First-principles data

| crystal | case | theory | remark | result |
|---|---|---|---|---|
| amorphous HfO<sub>2</sub> with 6.7 OH per 100 Å² of surface | reaction Hf(NMe2)4 → HfC8H24N4(H)* (in which the surface's O-H bond parts, with what it took from the surface in brackets; Hf(NMe2)4 = tetrakis(dimethylamido)hafnium) at a full inhibitor layer of phenylphosphonic acid (bound by PhPO3H2 + OH* → PC6H5O3* + H* + H2O; 3.3 per nm²), less one molecule per cell,, slab cell with a surface area of 1.19 nm² | r2SCAN+rVV10 | not checked against measurements; one patch of a glass that a learned potential made; the top may be a constrained point on the way into the layer | E<sub>TS</sub> − E(separated reactants) -0.68 eV |
| bare (110) face of tungsten | reaction Mo(CO)6 → Mo(CO)5* + CO* at a full inhibitor layer of (dimethylamino)dimethyl(octyl)silane (bound by SiMe2(nOct)(NMe2) → SiC11H26N* + CH3*; 1.3 per nm²), slab cell with a surface area of 1.48 nm² | rev-vdW-DF2//r2SCAN+rVV10 | not checked against measurements; the inhibitors move aside, over an unknown barrier; the top may be a constrained point on the way into the layer | E<sub>TS</sub> − E(separated reactants) 0.08 eV; ΔE‡ shift of the TS level by the inhibitor (inhibited − uninhibited, best site on each) 4.92 eV |